BiInSe3 (P2_1/m)
functional: PET-OMat-S (machine-learned potential)
E_f: -0.44 eV per atom

Ba2CaTa2O8 (R-3m)
functional: DFT-LDA
remark: doubtful: it includes the strain energy of another functional's geometry
E_f: -3.18 eV per atom

In5GaSe3S3 (P3m1)
functional: r2SCAN+rVV10
remark: doubtful: it includes the strain energy of another functional's geometry
E_f: -0.69 eV per atom

La2Ru3Mn (R-3m)
functional: r2SCAN meta-GGA
E_f: -0.17 eV per atom

Al2At3 (I4_1/amd)
functional: DFT-LDA
remark: doubtful
E_f: -0.02 eV per atom

NbRhIr2 (P4/mmm)
functional: GGA-PBEsol
E_f: -0.61 eV per atom

Cs2HgGeSe4 (I-42m)
functional: HSE06 hybrid DFT
E_f: -0.80 eV per atom

Bi2TeO6 (Ccce)
functional: GGA-PBEsol
E_f: -1.13 eV per atom